When an unsupported (101) nanosheet comprising 5 cationic layers of t-HfO2 (P42/nmc) (3 adsorbed H2O per face per 45 Å² surface unit cell, indices based on a 3.6 × 3.6 × 5.2 Å unit cell) is calculated with r²SCAN+rVV10 (remark: not checked against measurements; it may have no barrier to the lower form; only metastable), the surface relaxation of the metal-layer spacing d_1,2 compared with the bulk crystal (first layer outermost, mean of both surfaces) is 3.1 % and the surface relaxation of the metal-layer spacing d_2,3 compared with the bulk crystal (first layer outermost, mean of both surfaces) is 1.2 %. We ran r²SCAN+rVV10 on a slab model of the monoclinic ZrO2 (111) surface (P21/c, free-standing, 8 cation layers) (4 H2O adsorbed on each surface per 49 Å² cell) (remark: not checked against measurements) and found that its surface relaxation of the metal-layer spacing d_1,2 compared with the bulk crystal (first layer outermost, mean of both surfaces) is 0.2 %, its surface relaxation of the metal-layer spacing d_2,3 compared with the bulk crystal (first layer outermost, mean of both surfaces) is 0.2 %, its surface relaxation of the metal-layer spacing d_3,4 compared with the bulk crystal (first layer outermost, mean of both surfaces) is 0.1 % and its surface relaxation of the metal-layer spacing d_4,5 compared with the bulk crystal (first layer outermost, mean of both surfaces) is 0.1 %. We ran r²SCAN+rVV10 on an unsupported (101) nanosheet comprising 5 cationic layers of t-Hf0.5Zr0.5O2 (P42/nmc) (indices based on a 3.6 × 3.6 × 5.2 Å unit cell, alternating Hf/Zr layers, 4 extra O (peroxo) per 45 Å² on each side) (remark: not checked against measurements; it may have no barrier to the lower form; only metastable) and found that its bulk-referenced out-of-plane strain between cation planes 1 and 2 (labeled from the higher-vacuum-level side) is 5.4 %, its bulk-referenced out-of-plane strain between cation planes 2 and 3 (labeled from the higher-vacuum-level side) is 1.6 %, its bulk-referenced out-of-plane strain between cation planes 3 and 4 (labeled from the higher-vacuum-level side) is 1.4 % and its bulk-referenced out-of-plane strain between cation planes 4 and 5 (labeled from the higher-vacuum-level side) is 3.3 %. When a free-standing (112) film of 6 cation layers cut from anatase (I41/amd) TiO2 (with 3 H2O taken up on each face per 29 Å² cell) is calculated with r²SCAN+rVV10 (remark: not checked against measurements), the surface relaxation of the metal-layer spacing d_1,2 compared with the bulk crystal (first layer outermost, mean of both surfaces) is -0.8 %, the surface relaxation of the metal-layer spacing d_2,3 compared with the bulk crystal (first layer outermost, mean of both surfaces) is 0.0 % and the surface relaxation of the metal-layer spacing d_3,4 compared with the bulk crystal (first layer outermost, mean of both surfaces) is -0.3 %. We ran r²SCAN+rVV10 on a free-standing β-Ga2O3 (001) slab (C2/m phase) with 8 cation layers (indices based on a 12.2 × 3.0 × 5.8 Å unit cell, bare surfaces) (remark: this method missed its lab check) and found that its surface relaxation of the metal-layer spacing d_1,2 compared with the bulk crystal (first layer outermost, mean of both surfaces) is 1.4 %, its surface relaxation of the metal-layer spacing d_2,3 compared with the bulk crystal (first layer outermost, mean of both surfaces) is 2.0 %, its surface relaxation of the metal-layer spacing d_3,4 compared with the bulk crystal (first layer outermost, mean of both surfaces) is -0.1 % and its surface relaxation of the metal-layer spacing d_4,5 compared with the bulk crystal (first layer outermost, mean of both surfaces) is 0.0 %.